Crystal; Symmetry; Functional; Result
orthorhombic InSi3N5; P212121; r²SCAN; "ρ_calc 4.24 g cm⁻³; E_hull (compound itself excluded from the hull) 60 meV per atom; cohesive energy per atom 5.44 eV per atom"
trigonal NiGe6; P-3m1; r²SCAN; "ρ_calc 6.07 g cm⁻³; E_hull (compound itself excluded from the hull) 107 meV per atom; cohesive energy per atom 3.96 eV per atom; total DOS at the Fermi energy 0.29 per eV per atom"
trigonal GaSc2N3; P3m1; r²SCAN; "ρ_calc 4.89 g cm⁻³; E_hull (compound itself excluded from the hull) 34 meV per atom; cohesive energy per atom 5.85 eV per atom; total DOS at the Fermi energy 0.07 per eV per atom"
monoclinic Ca3SiSe5; P21/m; r²SCAN; "ρ_calc 3.57 g cm⁻³; E_hull (compound itself excluded from the hull) 60 meV per atom; cohesive energy per atom 4.28 eV per atom"